crystal, symmetry, case, functional, lowest ω_opt(Γ) (< 0 if imaginary) [cm^-1]
cubic WVNbTi, "F-43m, no. 216", at 6 GPa, HSE06, 157.1